Calculated properties

Q: What does r²SCAN give for MoAs2 (Cmc21) (+2% biaxial strain in the (001) plane)?
A: The d_max from As to its first coordination shell is 2.661 Å and the out-of-plane strain normal to (001) is -1.372 %.

Q: What does rev-vdW-DF2 give for arsenic monosulfide (C2/c, no. 15) (at 1.5 GPa)?
A: The d_max from As to its first coordination shell is 2.283 Å and the relative volume change is -8.120 %.

Q: What does r²SCAN give for ordered HgGeP0.5As1.5 (C2, no. 5) (under biaxial strain of -1% in the (001) plane)?
A: The d_max from As to its first coordination shell is 2.659 Å and the out-of-plane strain normal to (001) is 0.733 %.